First-principles data

Calculations on the recoil ejection of Cl from the surface of initially bare Cu(110), then modified (added Cl: 8.4 per nm²) (kick along the outward normal to the Cl atom, which has 3 Cl-Cu bonds to the surface and lies 0.41 Å below the highest atom, 0.72 nm² cell at 0 K, one trajectory after a recoil of 3.584 eV) with r2SCAN molecular dynamics yield a site-projected magnetic moment of the Cl (atomic spheres) at 13.51 fs of 0.00 μB, a site-projected magnetic moment of the Cl (atomic spheres) at 25.26 fs of 0.00 μB, a site-projected magnetic moment of the Cl (atomic spheres) at 42.09 fs of 0.00 μB, a site-projected magnetic moment of the Cl (atomic spheres) at 63.18 fs of 0.00 μB and a site-projected magnetic moment of the Cl (atomic spheres) at 84.67 fs of 0.00 μB.